First-principles data

formula, space group, case, method, remark, formation energy [eV]
ordered In0.75Ga0.25As0.5Sb0.5, "Pm, No. 6", "neutral In vacancy (site 1 of 3), 32-atom supercell, elemental reference states", revPBE, doubtful: it includes the strain energy of another functional's geometry, 0.62
Bi5SbTe9, -, "neutral Bi-on-Te antisite (site 7 of 9) in a sheet, 30-atom supercell, elemental reference states", PBEsol, -, 1.17